DFT results

1. WCoFe6 (Fmmm, no. 69): PBEsol (remark: doubtful) magnetic moment per atom 0.2 Bohr magnetons per atom